Computed values

| formula | case | theory | remark | result |
|---|---|---|---|---|
| amorphous ternary oxide containing indium and zinc in a mole ratio of 1 to 1 | O atom (bonded to 1 In and 3 Zn at 1.98 to 2.16 Å), melt-quench model no. 3, without defects | r²SCAN | such values missed their lab check; a learned potential made the glass; the sign means little, as η is near 1 | quadrupole coupling C_Q of ¹⁷O -2.14 MHz; field-gradient asymmetry η 0.90 |
| (3-dimethylaminopropyl)dimethylindium adsorbed on hydroxylated α-Al2O3(0001), with 15.3 bridging OH per nm² | undissociated, 0.73 molecules/nm² | HSE06-D3//r2SCAN+rVV10 | not checked against measurements | adsorption energy (negative if bound) -0.91 eV |
| vertical stack of monolayer WS<sub>2</sub> (top) and polar monolayer CuGaP<sub>2</sub>Se<sub>6</sub> (bottom) | 2×2-on-1×1 interface, polar layer strained to the common lattice, with both its dipole and its Cu side facing away from WS<sub>2</sub> | rev-vdW-DF2 with spin-orbit coupling | not checked against measurements | valence band maximum relative to the vacuum above (at K in the supercell's folded zone) -5.736 eV; share of the valence band maximum on layer 1 from the bottom 0.00 %; share of the valence band maximum on layer 2 from the bottom 100 %; conduction band minimum relative to the vacuum above (at Γ in the supercell's folded zone) -5.007 eV; share of the conduction band minimum on layer 1 from the bottom 95 %; share of the conduction band minimum on layer 2 from the bottom 5 % |
| a-InGaZnO<sub>4</sub> cooled at a rate of 270 × 10¹² K/s | O atom (bonded to 1 In and 2 Ga at 1.86 to 2.14 Å), melt-quench model no. 6, without defects | HSE06 on r2SCAN geometries | such values missed their lab check; a learned potential made the glass | quadrupole coupling C_Q of ¹⁷O 4.92 MHz |